{"compound": "ZnGaInO₄", "space_group": "P2/m, #10", "system": "nitrogen substitutional on oxygen complexed with an oxygen vacancy (N_O–V_O), no cation disorder, O site with first shell of 2 Ga + 2 Zn at mean distance 1.99 Å and O site with first shell of 2 Ga + 2 Zn at mean distance 2.03 Å, net spin moment 1 μB in charge state 0 and 0 μB in charge state -1", "method": "r²SCAN", "remark": "one charge is never the lowest (negative U); one charge would lose its carrier to a band; from an extrapolated curve; such values missed their lab check", "reorganisation energy λ for q = -1, starting at the q = 0 equilibrium geometry [eV]": 0.80, "HR factor, q = -1, starting at the q = 0 geometry": 31}
{"compound": "monoclinic HfO2", "space_group": "P21/c", "system": "interstitial H next to interstitial N, net spin 0 μB at charge 0 and 1 μB at charge -1", "method": "DD-r2SCAN", "remark": "a lower electronic state was found; one charge is never the lowest (negative U); from an extrapolated curve; such values missed their lab check", "reorganisation energy λ for q = -1, starting at the q = 0 equilibrium geometry [eV]": 3.72, "HR factor, q = -1, starting at the q = 0 geometry": 94}
{"compound": "alpha-Al2O3", "space_group": "R-3c", "system": "Ga on Al's site, net spin 1 μB at charge -1 and 0 μB at charge -2", "method": "r²SCAN", "remark": "one charge is never the lowest (negative U); from an extrapolated curve; such values missed their lab check", "reorganisation energy λ for q = -2, starting at the q = -1 equilibrium geometry [eV]": 1.48, "HR factor, q = -2, starting at the q = -1 geometry": 32}
{"compound": "wurtzite ZnO", "system": "oxygen vacancy complexed with the hydrogen interstitial (V_O–Hᵢ), total spin moment of 0 μB in the +3 charge state and 1 μB in the +2 charge state, with a metastable structure in the +3 charge state", "method": "DD-r2SCAN", "remark": "one charge is never the lowest (negative U); the pair isn't bound at some charges; such values missed their lab check", "reorganisation energy λ for q = +3, starting at the q = +2 equilibrium geometry [eV]": 1.28}